Simulation summary

Zn diffusion in bulk fcc Al; DFT-PBEsol (remark: the same calculation in r2SCAN missed its lab check); activation energy of diffusion, Ea, with any defect formation energy included: 1.29 eV
C diffusing through the bulk of bcc Mo; DFT (r2SCAN) (remark: this method missed its lab check); activation energy of diffusion, Ea, with any defect formation energy included: 1.32 eV
As migration along the Σ9 (221)[1-10] symmetrical tilt grain boundary in fcc Cu; DFT (r2SCAN) (remark: this method missed its lab check); Q ∥ [1-10] (incl. any defect formation): 0.89 eV; Q ∥ [11-4] (incl. any defect formation): 1.17 eV; change in diffusion activation energy from bulk to boundary (direction of lowest activation energy): -0.75 eV; Qgb,min − Q_bulk + E_seg: -1.20 eV
W self-diffusion along the Σ5 (310)[001] symmetric tilt grain boundary in bcc W; DFT-PBEsol (remark: the same calculation in r2SCAN missed its lab check); Q ∥ [001] (incl. any defect formation): 3.13 eV; Q ∥ [1-30] (incl. any defect formation): 3.83 eV; change in diffusion activation energy from bulk to boundary (direction of lowest activation energy): -2.02 eV